β-Ga2O3 (space group C2/m) doped with 9.5×10²⁰ cm⁻³ In substituting for 2.5% of the Ga (periodic array of neutral dopants, site beside 6 O, at the undoped r2SCAN lattice, site symmetry m) was studied in r²SCAN (remark: not checked against measurements), where its mean In nearest-neighbour bond length equals 2.132 angstrom, its shortest nearest-neighbour bond length at the indium atom equals 2.071 angstrom, its d_max(In–NN) equals 2.191 angstrom, its In offset from the regular lattice position equals 0.04 angstrom and its average bond length of the replaced host atom before doping equals 1.998 angstrom. Within r²SCAN, SiGe (F-43m) with In replacing 3.12% of the Si atoms (7.3×10²⁰ cm⁻³) (ordered alloy, periodic array of neutral dopants, at the undoped r2SCAN lattice, site symmetry -43m) (remark: not checked against measurements) is found to have a mean In nearest-neighbour bond length of 2.549 angstrom, an In offset from the regular lattice position of 0.00 angstrom and an average bond length of the replaced host atom before doping of 2.402 angstrom. In-doped SiGe (F-43m, 6.25% of Si sites substituted, 1.5×10²¹ cm⁻³) (ordered alloy, periodic array of neutral dopants, at the undoped r2SCAN lattice, site symmetry -43m) was studied in r²SCAN (remark: not checked against measurements), where its mean In nearest-neighbour bond length equals 2.552 angstrom, its In offset from the regular lattice position equals 0.00 angstrom and its average bond length of the replaced host atom before doping equals 2.402 angstrom. heavily indium-doped 3C-SiC (F-43m, doping concentration 1.8×10²¹ cm⁻³, 3.7% Si-site substitution) (periodic array of neutral dopants, at the undoped r2SCAN lattice, site symmetry -43m) was studied in r²SCAN (remark: not checked against measurements), where its mean In nearest-neighbour bond length equals 2.110 angstrom, its In offset from the regular lattice position equals 0.00 angstrom, its magnetic moment per dopant atom equals 0.94 Bohr magnetons and its average bond length of the replaced host atom before doping equals 1.887 angstrom. Within r²SCAN, Si (Fd-3m) doped with 1.56 at.% substitutional In (7.7×10²⁰ cm⁻³) (periodic array of neutral dopants, at the undoped r2SCAN lattice, site symmetry -43m) (remark: not checked against measurements) is found to have a mean In nearest-neighbour bond length of 2.518 angstrom, an In offset from the regular lattice position of 0.00 angstrom and an average bond length of the replaced host atom before doping of 2.357 angstrom. heavily indium-doped 3C-SiC (F-43m, doping concentration 3.0×10²¹ cm⁻³, 6.25% Si-site substitution) (periodic array of neutral dopants, at the undoped r2SCAN lattice, site symmetry -43m) was studied in r²SCAN (remark: not checked against measurements), where its mean In nearest-neighbour bond length equals 2.119 angstrom, its In offset from the regular lattice position equals 0.00 angstrom and its average bond length of the replaced host atom before doping equals 1.887 angstrom. Within r²SCAN, In-substituted 4H-SiC (P63mc, 2.08% of C atoms replaced, dopant density 1.0×10²¹ cm⁻³) (periodic array of neutral dopants, site beside 4 Si (hexagonal), at the undoped r2SCAN lattice, site symmetry 3m) (remark: not checked against measurements; another form is close in energy, and other methods may prefer it) is found to have a mean In nearest-neighbour bond length of 2.287 angstrom, a shortest nearest-neighbour bond length at the indium atom of 2.276 angstrom, a d_max(In–NN) of 2.291 angstrom, an In offset from the regular lattice position of 0.03 angstrom, a magnetic moment per dopant atom of 1 Bohr magnetons and an average bond length of the replaced host atom before doping of 1.886 angstrom. ZnO (hexagonal, P63mc) with 6.25% In occupancy on the Zn site (2.6×10²¹ cm⁻³) (periodic array of neutral dopants, at the undoped r2SCAN lattice, site symmetry 3m) was studied in r²SCAN (remark: not checked against measurements), where its mean In nearest-neighbour bond length equals 2.070 angstrom, its shortest nearest-neighbour bond length at the indium atom equals 2.065 angstrom, its d_max(In–NN) equals 2.083 angstrom, its In offset from the regular lattice position equals 0.00 angstrom and its average bond length of the replaced host atom before doping equals 1.973 angstrom.